Calculated properties

At the HSE06-D3(BJ)//r2SCAN+rVV10 level, the ligand transfer F* + Zn(C2H5)2 → C2H5* + ZnF(C2H5), which hands C2H5 to a top Zr atom (originally bonded to 6 F) on β-ZrF4(100) (1.54 nm² cell) (remark: not checked against measurements) shows a binding energy of the reactant on the surface before reaction (negative if bound) of -0.43 eV and a reaction energy from the separated reactants to the separated products of 0.79 eV.
According to ωB97M-V/SMD//B3LYP-D4, the reaction in which H₂O₂ in water oxidizes the silicon–germanium bond of the SiGe model cluster SiF₃-Ge(GeH₃)₃ (microsolvated by 3 additional H2O, c(etchant) = 1 mol/L, oxidation in multiple steps) (remark: this method missed its lab check; the change with temperature is unreliable; ωB97M-V's barriers for Ge and SiGe are far above those from measured etch rates) has a largest free energy barrier at 80 °C measured from the reactants or any preceding minimum of 79.2 kJ mol⁻¹ and a base-10 logarithm of the per-bond Eyring rate in s⁻¹ at 80 °C and an etchant concentration of 1 mol L⁻¹ of 1.2.